First-principles data

ωB97M-V/SMD//B3LYP-D4 run on Si–O bond cleavage in Si(OH)F2-OSiH3 (a cluster model of SiO2) by NH3 in aqueous solution, extra explicit waters: 3, etchant: 1 M, mechanism: associative (remark: this method missed its lab check) finished: Gibbs energy of the third intermediate relative to the separated reactants (adduct, 25 °C) = 44.4 kJ/mol, Gibbs energy of the fourth transition state relative to the separated reactants (Si-O breaks, 25 °C) = 45.5 kJ/mol, Gibbs energy of the product complex relative to the separated reactants (25 °C) = 19.2 kJ/mol
LDA on PBEsol geometries run on MoSi2 (molybdenum disilicide) (space group I4/mmm), boron atoms randomly occupying silicon lattice sites, 3.2 defects per 100 lattice sites, i.e. 5% of the Si sublattice finished: density of states at the Fermi level = 0.13 states/(eV atom)
HSE06 (relaxed in HSE06) run on fluorine substituting for oxygen in amorphous indium gallium zinc oxide (In:Ga:Zn = 1:3:2) (remark: a learned potential made the glass; not checked against measurements; some of its traps are shallow in r2SCAN, and may ionise in a larger cell) finished: standard deviation over sites of the transition level (+1/-1) = 0.16 eV
HSE06 run on Cl on O's site in amorphous In-Ga-Zn oxide (In:Ga:Zn = 1:2:1), at an O site originally bonded to Ga at 1.84 Å, Zn at 1.88 Å, Ga at 1.88 Å, Fermi level at the conduction band minimum, against ½Cl2 and ½O2 (remark: a learned potential made the glass; not checked against measurements; one site in one model; may include the glass's own relaxation) finished: formation energy (charge +1) = 2.26 eV
r2SCAN+rVV10 run on 2-atom Mo nanocluster on the (0001) face of 4H-SiC, with one hydrogen atom bound to each outermost silicon atom, putative ground state, reactive adsorption included (remark: this method missed its lab check; it reacts with the surface, and a lower structure may well be missing) finished: binding energy per atom against isolated adatoms (positive if bound) = 1.35 eV, energy per atom relative to the bulk metal = 3.34 eV, binding energy per atom against free atoms (positive if bound) = 2.64 eV
r2SCAN+rVV10 run on free-standing (001) slab of polar orthorhombic (Pca21) HfO2 with 6 cation layers, polar c axis, 1 H2O adsorbed on each surface per 26 Å² cell, surfaces labeled by the as-cut polarization (remark: not checked against measurements; the film left that phase as it relaxed, and what it became depends on the search) finished: mean bond length of O bound to 2 cations (at the polarization's positive face) = 1.96 Å, mean Bader charge of O bound to 2 cations (at the polarization's positive face) = -1.22 e, mean bond length of O bound to 4 cations (at the polarization's positive face) = 2.19 Å, mean Bader charge of O bound to 4 cations (at the polarization's positive face) = -1.36 e, mean bond length of OH bound to 1 cation (at the polarization's positive face) = 2.03 Å, mean Bader charge of OH bound to 1 cation (at the polarization's positive face) = -0.66 e
r2SCAN+rVV10 run on a-SiO2 (4.1 OH/nm²), reaction O-H* + RuO4 → O-RuO3(OH)* at a full inhibitor layer of 2,2,6,6-tetramethyl-3,5-heptanedione (enol) (bound by Hthd + OH* → C11H19O2* + H2O; 1.4 per nm²), less one molecule per cell,, 1.45 nm² surface unit cell (remark: not checked against measurements; one patch of a glass that a learned potential made; the slab has a lower form) finished: transition-state energy (relative to the separated reactants) = 0.66 eV, activation barrier (from the adsorbed state) = 1.27 eV, shift of the transition-state energy by the inhibitor (inhibited less uninhibited surface, each at its best site) = 0.02 eV, reaction energy (from the separated reactants to the adsorbed products) = 0.48 eV
r2SCAN+rVV10 run on rutile TiO2 with 2 Sc_Ti and 1 V_O per 8-f.u. cell, most stable configuration found, (001)-oriented film, 0% in-plane biaxial strain, Imm2 symmetry, axes of the ideal rutile cell (a ≤ b) (remark: this method missed its lab check; r2SCAN+rVV10 missed a lab check of how strain shifts anatase's soft mode; undoped rutile TiO2 comes out much too soft) finished: soft-mode frequency along a = 223 cm-1, soft-mode frequency along b = 223 cm-1, soft-mode frequency along c = 268 cm-1, soft-mode share of the ionic permittivity along a = 0.51, soft-mode share of the ionic permittivity along b = 0.51, soft-mode share of the ionic permittivity along c = 0.41
transition-state theory on r2SCAN+rVV10 run on amorphous MoO3 with 4.1 OH per nm² (a model of molybdenum's native oxide), carrying the product of O-H* + MoO2Cl2 → O-MoO2Cl* + HCl, H2 adsorbed, cell footprint 1.46 nm², gas pressure set to 10 Pa (remark: not checked against measurements; one patch of a glass that a learned potential made; the precursor's own reaction is doubtful) finished: log10 of the equilibrium fractional coverage by the intact molecule, ignoring reactions (250 °C) = -6.9
PBEsol on r2SCAN geometries run on one additional Mo atom in an amorphous SiOₓ network with x = 1.5, defect charge +2, EF at mid-gap, mean over cells (lowest-energy site in each) (remark: not checked against measurements; the glass is a bond-switching model; the glass settled further in some cells; this method may prefer other sites) finished: solution energy (against bulk Mo) = 6.48 eV, solution energy (against a free Mo atom) = -0.63 eV
optB88-vdW//r2SCAN+rVV10 run on clean (001) surface of C54-type TiSi2, HfCl4 adsorbed on a full inhibitor layer of butylphosphonic acid (bound by BuPO3H2 → PC4H10O3* + H*; 3.8 per nm²), less one molecule per cell,, 1.57 nm² surface unit cell (remark: not checked against measurements; includes a rearrangement of the surface; the slab has a lower form) finished: molecular adsorption energy (negative if bound) = -2.01 eV
r2SCAN ΔSCF run on amorphous InGaZnO4 of low density (5.24 g/cm³), O atom (neighbours Zn at 1.82 Å (which has 3 O), Ga at 1.88 Å (4 O), Zn at 1.90 Å (4 O); 2.99 Å from the defect) at an O vacancy (charge 0; the missing O was bonded to 2 Ga and 1 Zn; nearest metals Ga at 1.6 Å, Ga at 1.7 Å, Zn at 2.6 Å, Ga at 3.3 Å and Zn at 3.5 Å) (remark: not checked against measurements; a learned potential made the glass) finished: core-level O 1s binding-energy shift (relative to its element's mean in the defect-free film) = 0.51 eV